CsK<sub>3</sub>S<sub>2</sub> (Ibam, No. 72) by MACE-MPA-0 (machine-learned potential) → volume per atom 37.7 Å³/atom
LuNi2Si3 (I4/mmm) by MS2 → DOS within ~0.4 eV of E<sub>F</sub> 0.461 states/eV per atom
Ti<sub>2</sub>Rh<sub>4</sub>Ni<sub>2</sub>B (I4/mmm, No. 139) by SCAN+rVV10 → DOS within ~0.2 eV of E<sub>F</sub> 0.641 states/eV per atom
Nb<sub>3</sub>Si<sub>5</sub>C<sub>8</sub> (P3m1, No. 156) by DFT (PBEsol) → volume per atom 11.7 Å³/atom
InGaMgO<sub>4</sub> (R3m, No. 160) by SCAN+rVV10 → calculated lowest direct band-gap energy E<sub>dir</sub> 2.806 eV
ScTa<sub>2</sub>Ga<sub>4</sub> (I4/mmm, No. 139), +0.75% biaxial strain parallel to (001) by HSE06 hybrid DFT → calculated energy band gap 0.00 eV
MgNa<sub>2</sub>SnSe<sub>4</sub> (I-4, No. 82) by PBEsol+SOC → calculated energy band gap 1.60 eV
potassium hexafluorozirconate (P-62m, No. 189) by TPSSh → calculated energy band gap 8.05 eV
Fe5Co4Ni (P4/mmm) by r2SCAN meta-GGA → calculated energy band gap 0.00 eV
AuIn<sub>2</sub> (Fm-3m, No. 225), (110) biaxial strain, ε<sub>∥</sub> = +3%, ε<sub>⊥</sub> = 0 by HSE06 hybrid DFT (remark: doubtful) → elastic strain energy 13.04 meV per atom
Ir7Sn (Fm-3m) by SevenNet-0 (machine-learned potential) → lowest zone-center optical phonon frequency (negative if imaginary) 48.85 cm-1
TaCr<sub>8</sub> (I4/mmm, No. 139) by TM (remark: doubtful: it includes the strain energy of another functional's geometry) → heat of formation 0.08 eV per atom
BaSnS<sub>3</sub> (Pm-3m, No. 221), at 12 GPa by r2SCAN meta-GGA → Poisson's ratio (Hill) 0.301, isotropic aggregate V<sub>P</sub> 5.926 km s⁻¹, transverse wave speed c<sub>T</sub> in a polycrystalline solid 3.163 km s⁻¹, elastic-constant Debye temperature T<sub>D</sub> 373.7 K
defect chalcopyrite manganese gallium selenide, uniaxial strain ∥ [001]: +0.5% by WC → magnetic moment per atom 0.71 μ_B/atom
Na2LiVH6 (Fm-3m) by LDA (VWN) → calculated energy band gap 0.00 eV
InAl<sub>5</sub>SbAs<sub>5</sub> (Pmm2, No. 25) by HSE06 hybrid DFT → calculated lowest direct band-gap energy E<sub>dir</sub> 1.401 eV, hole conductivity effective mass (directional harmonic mean) 0.366 m_e
Fe<sub>3</sub>Co<sub>2</sub>Pt<sub>4</sub>Ni<sub>3</sub> (P2/m, No. 10) by r2SCAN meta-GGA → magnetic moment per atom 1.42 μ_B/atom
In<sub>5</sub>Te<sub>6</sub> (C2/m, No. 12), (010) biaxial strain, ε<sub>∥</sub> = -4.5%, ε<sub>⊥</sub> = 0 by DFT (PBEsol) → DOS within ~0.4 eV of E<sub>F</sub> 0.265 states/eV per atom, elastic strain energy 39.81 meV per atom, mean in-plane stress (negative in compression) -5.434 GPa
CaFe<sub>5</sub> (P6/mmm, No. 191) by PET-OMat-S (machine-learned potential) → lowest zone-center optical phonon frequency (negative if imaginary) 136.8 cm-1
C18H4Cl4P4S4 (P-1) by r2SCAN+D3(BJ) → heat of formation 0.10 eV per atom
PdAl<sub>2</sub> (Fm-3m, No. 225), at 4 GPa by DFT-LDA → volume per atom 16.2 Å³/atom
Co5NiIn6 (Cmmm) by DFT (PBEsol) → heat of formation 0.05 eV per atom
hafnium germanate (Cmmm, No. 65), -3.6% biaxial strain parallel to (100) by HSE06 hybrid DFT → maximum first-shell bond length around oxygen 2.026 Å, (100) out-of-plane strain 1.859 %
Nb<sub>2</sub>Fe<sub>3</sub>Ni (R-3m, No. 166), uud spin arrangement by LDA (VWN) → magnetic moment per atom 0.00 μ_B/atom
Ca<sub>3</sub>In<sub>2</sub>O<sub>6</sub> (I4/mmm, No. 139), at 3 GPa by r2SCAN meta-GGA → relative volume variation -2.463 %
Rb<sub>2</sub>NaTa<sub>3</sub>O<sub>9</sub> (P-3m1, No. 164), cell parameters taken from K<sub>2</sub>NaTa<sub>3</sub>O<sub>9</sub> by DFT (PBEsol) (remark: doubtful) → hole conductivity effective mass (directional harmonic mean) 1.448 m_e
C<sub>6</sub>H<sub>5</sub>FN<sub>2</sub> (P-1, No. 2) by HSE06+D3(BJ) → calculated energy band gap 4.67 eV
GeSbTe3 (R-3) by DFT-LDA (remark: doubtful: it includes the strain energy of another functional's geometry) → heat of formation -0.05 eV per atom
hcp nickel (P6<sub>3</sub>/mmc, No. 194), -2% biaxial strain parallel to (10-10) by DFT (PBEsol) → magnetic moment per atom 0.59 μ_B/atom; vs measured: unstrained Ni (fcc, Fm-3m): saturation moment per atom 0.61 μB (298 K)
HgInTeI (P3m1) by HSE06+D3 → volume per atom 37.4 Å³/atom
LiYbAg2Sb2 (P-3m1) by SevenNet-l3i5 (machine-learned potential) → volume per atom 23.1 Å³/atom
C5H8F4N2O (C2/c) by r2SCAN+rVV10 (remark: doubtful) → electron band mass 2.80 m_e